When AuAg$_2$SnBi (P3m1) is calculated with SCAN+rVV10, the reflectance at 589 nm is 80.87 %, the refractive index at 589 nm is 1.605, the optical constant k at λ = 589 nm is 5.174, the refractive index at 193 nm is 0.805 and the optical constant k at λ = 193 nm is 1.655. When ZnCu2GeSe4 (I-4) is calculated with LDA, the reflectance at 589 nm is 27.65 %, the refractive index at 589 nm is 2.941, the optical constant k at λ = 589 nm is 0.853, the refractive index at 193 nm is 2.080 and the optical constant k at λ = 193 nm is 2.312.